Calculated properties

Compound	System	Method	Remark	Result
reaction Mo(Cp)* → Mo(cyclo[CCHCHCHCH])* + H* on Mo(110)	-	harmonic transition-state theory on r²SCAN+rVV10//rev-vdW-DF2	the same calculation in rev-vdW-DF2 missed its lab check on barriers; the barrier may be too low, as DFT didn't follow the whole path	log₁₀ of the forward rate constant kf (s⁻¹) at 200 °C 6.5; log₁₀ of the forward rate constant kf (s⁻¹) at 300 °C 7.7; log₁₀ of the forward rate constant kf (s⁻¹) at 400 °C 8.6; log10 of the site-normalized backward rate constant in s⁻¹ at unit coverages, 300 °C 3.7
reaction Ru(EtCp)2* + H* → Ru(EtCp)* + EtCpH* on Ru(0001)	EtCpH: 1-ethylcyclopentadiene	harmonic transition-state theory on rev-vdW-DF2	this method missed its lab check on barriers; the path may rise further; only an estimate, as no saddle converged	log10(kf/s⁻¹) at 200 °C, per site at unit coverages -2.7; log10(kf/s⁻¹) at 300 °C, per site at unit coverages 0.0; log10(kf/s⁻¹) at 400 °C, per site at unit coverages 1.9; log10 of the site-normalized backward rate constant in s⁻¹ at unit coverages, 300 °C -12.9